Calculated properties

2H-WTe2, -1.5% equibiaxial strain in (0001) by vdW-DF2 -> strain-induced change in total energy 4.959 meV per atom, mean biaxial stress (tension positive) -1.964 GPa
CdZn5S5Se (space group #156), +1% equibiaxial strain in (11-20) by PBE+D3 -> strain-induced change in total energy 1.620 meV per atom, mean biaxial stress (tension positive) 1.147 GPa
ordered W0.5Mo0.5O2 (space group #187), uniaxial strain ε = +0.5% along [1-100] by PET-MAD-S 1.6+D3(BJ) (machine-learned potential) -> strain-induced change in total energy 0.487 meV per atom, applied uniaxial stress (σ > 0 for tension) 2.465 GPa
B19 WIr (space group #51), +3.38% shear, axes [001] and [010] by PET-OMAD-S (machine-learned potential) -> strain-induced change in total energy 7.670 meV per atom, tangential stress 4.993 GPa
Ti2N2O (space group #36), +1.5% biaxial strain in (010), no Poisson relaxation by SevenNet-l3i5 (machine-learned potential) -> strain-induced change in total energy 6.226 meV per atom, mean biaxial stress (tension positive) 3.913 GPa
cubic perovskite BaZrO3, uniaxial strain ε = +2.25% along [001] by GGA-PBE -> strain-induced change in total energy 5.507 meV per atom, applied uniaxial stress (σ > 0 for tension) 5.176 GPa
GaAlAsSb (space group P3m1), +3.6% uniaxial strain along [1-100], other dimensions held by DFT-LDA -> strain-induced change in total energy 10.53 meV per atom, applied uniaxial stress (σ > 0 for tension) 3.661 GPa
PbZnSnSe4 (space group #82), +2% strain along the [001] axis, no transverse cell relaxation by PET-OMAD-S (machine-learned potential) -> strain-induced change in total energy 1.197 meV per atom, applied uniaxial stress (σ > 0 for tension) 0.625 GPa